DFT results

Mg2PtSi [P63/mmc], neutral Pt-on-Si antisite, 32-atom cell, from the pure elements; LDA; E_f: 0.03 eV
Ge₂SbAlTe₅ [P3m1], I_Te (next to 6 Ge), site fraction 1/20; rev-vdW-DF2 (remark: doubtful); cell spin magnetic moment: 0.071 Bohr magnetons; highest spin magnetic moment among all atomic sites: 0.002 Bohr magnetons
(100)-oriented FePd₂Ni₄ surface [C2/m], thickness t = 8.5 Å; PBEsol; average nearest-neighbor distance: 2.457 Å; vertical distance between the film's topmost and bottommost nuclei: 7.818 Å; min. internuclear distance: 2.412 Å
YScInN₃ [P3m1]; PBE; calculated electronic band gap: 1.20 eV